1. NbAuAl2 intermetallic [P4/mmm, No. 123]: rMS-RPBEl density of electronic states g(E) within roughly 0.2 eV on either side of the Fermi level 0.342 states/eV per atom, mean Fermi velocity ⟨v_F⟩ 4.900 10⁵ m/s
2. sodium zirconium arsenide Na2ZrAs2 [P-3m1, No. 164]: DFT (PBEsol) density of electronic states g(E) within roughly 0.2 eV on either side of the Fermi level 0.146 states/eV per atom
3. Rh2Co4AlGa5 intermetallic [I4/mmm, No. 139]: DFT (PBEsol) (remark: without LO-TO splitting) highest-frequency Γ mode without LO–TO splitting 346 cm⁻¹
4. lanthanum lutetium selenide LaLuSe3 [Pnma, No. 62]: DFT (PBEsol) (remark: without LO-TO splitting) highest-frequency Γ mode without LO–TO splitting 206 cm⁻¹
5. LaTiPt2Zn intermetallic [I-4m2, No. 119]: SevenNet-l3i5 (machine-learned potential) G_H 17.22 GPa, VRH-averaged elastic modulus E 49.05 GPa, elastic tensor component C11 117.5 GPa, elastic tensor component C12 98.33 GPa, elastic tensor component C13 98.76 GPa, elastic tensor component C33 157.3 GPa
6. CsNa2As [Fm-3m]: SOGGA lowest q = 0 optical phonon frequency ν_opt (minus sign if imaginary) 64.40 cm⁻¹, extraordinary minus ordinary refractive index 0.000
7. Al4AsO3 [I4/mmm, No. 139]: DFT (PBEsol) (remark: without LO-TO splitting) highest-frequency Γ mode without LO–TO splitting 668 cm⁻¹
8. strontium molybdenum fluoride SrMoF6 [I4/m, No. 87], +2% uniaxial strain along [110], other dimensions held: MACE-MPA-0 (machine-learned potential) lowest q = 0 optical phonon frequency ν_opt (minus sign if imaginary) 32.36 cm⁻¹
9. strontium lanthanum copper arsenide SrLaCu2As2 [P-3m1, No. 164]: DFT (PBEsol) heat of formation -0.89 eV per atom
10. Rb2Sb2SSe3 [P1, No. 1]: r2SCAN+D3(BJ) hole effective mass m_h* harmonically averaged over directions 1.952 m_e
11. BaCaSr2Au8 [C2/m]: DFT (r2SCAN) (remark: doubtful: the cell and its end members may not have kept one structure) mixing energy relative to BaSrAu4 and CaSrAu4 in the Immm structure 10.53 meV per atom
12. Na2CsNbO4 [I-42m], -1% biaxial strain in the (001) plane: vdW-DF3-opt2 ΔE vs. the undeformed cell 1.095 meV per atom, ⟨σ_∥⟩ (tension positive) -0.929 GPa